According to rSCAN, Ba2SrNa [Cmmm] (same cell size and shape as Ba2SrCa) has an electronic DOS in a window of about ±0.2 eV centered on the Fermi energy of 1.255 states/eV per atom. At the BEEF-vdW level, L12 TiRh3 (uniaxially strained by +3% along [111], zero transverse strain) (remark: without LO-TO splitting) shows a highest phonon wavenumber at q = 0 (without LO–TO splitting) of 215 cm⁻¹. According to SevenNet-0 (machine-learned potential), InAl3AsSb3 [Cm] has a lowest zone-centre optic mode frequency (negative when imaginary) of 47.82 cm⁻¹. According to rMS-RPBEl, MgZn3Se2STe [Pm] has a MgZn3Se3Te–MgZn3S3Te mixing energy (Amm2 endmembers as reference) of 8.927 meV/atom. According to PET-MAD-S 1.6 (machine-learned potential), SrZn2MgGa [I4mm] (remark: without LO-TO splitting) has a highest phonon wavenumber at q = 0 (without LO–TO splitting) of 249 cm⁻¹. According to BEEF-vdW, CaLuSe2 [R-3m] has an E_f of -1.76 eV per atom. According to DFT-PBEsol, SrPd2P4 [I4/mmm] (remark: without LO-TO splitting) has a highest phonon wavenumber at q = 0 (without LO–TO splitting) of 521 cm⁻¹. At the DFT-PBEsol level, Al7PAs4Sb2 [R3m] shows a calculated minimum direct energy gap of 0.743 eV. According to B1WC, TlPS2Se2 [P1] has a calculated electronic band gap of 2.05 eV. According to SCAN+rVV10, MgPb3Sn2Te6 [C2/m] has a reciprocal of the direction-averaged inverse hole effective mass of 0.112 m0. At the DFT (r2SCAN) level, Ti2Nb2CN3 [Amm2] shows an electronic DOS in a window of about ±0.2 eV centered on the Fermi energy of 0.658 states/eV per atom. At the DFT (r2SCAN) level, CsInW2O8 [P-3m1] (under biaxial strain of -3% in the (10-10) plane) shows an ε_s of 5.4. At the PET-MAD-S 1.6 (machine-learned potential) level, Ni2CuSn [I4/mmm] (+1% biaxial strain in the (001) plane) (remark: without LO-TO splitting) shows a highest phonon wavenumber at q = 0 (without LO–TO splitting) of 238 cm⁻¹. At the r2SCAN+SOC level, ZrVC [Cmmm] shows an electronic DOS in a window of about ±0.2 eV centered on the Fermi energy of 0.622 states/eV per atom. At the DFT-PBEsol level, TiV4W [F-43m] (under biaxial strain of -2% in the (001) plane) shows a lowest zone-centre optic mode frequency (negative when imaginary) of 154.1 cm⁻¹. According to evGW0@r2SCAN, ScGa2AlN4 [Amm2] (uniaxial strain ε = -0.75% along [100]) has a calculated electronic band gap of 3.84 eV. According to hybrid DFT (HSE06), Na3AsS4 [I-43m] has an E_f of -0.84 eV per atom. According to DFT-PBEsol, Sr3TaN3 [Cmcm] has a Debye temperature from elastic constants of 314.6 K. According to r2SCAN+SOC, Mg4Rh4PbSi3 [I4mm] has an E_f of -0.55 eV per atom. According to HSE06+BSE, WO2Cl2 [Pmc21] has a binding energy E_bind of the lowest momentum-direct exciton of 0.978 eV and a lowest bright exciton energy of 2.667 eV. At the PET-OMat-S (machine-learned potential) level, GaB3N3P [R3m] shows a polycrystalline shear modulus in the Voigt-Reuss-Hill approximation of 113.9 GPa, a Young's modulus (Voigt–Reuss–Hill average) of 289.9 GPa, an elastic stiffness coefficient c11 of 317.7 GPa, an elastic stiffness coefficient c12 of 170.6 GPa, an elastic stiffness coefficient c13 of 94.66 GPa and an elastic stiffness coefficient c33 of 588.5 GPa. According to DFT-PBEsol, LiInTe2 [P-3m1] (at 6 GPa) has a V/N of 23.1 Å³/atom. At the CAM-B3LYP level, LuScB2O6 [R-3] shows a V/N of 10.7 Å³/atom. According to GW (G0W0 from r2SCAN), SnSi3 [Pmmn] (-2.25% biaxial strain in the (010) plane, other dimensions held) has a calculated electronic band gap of 0.71 eV.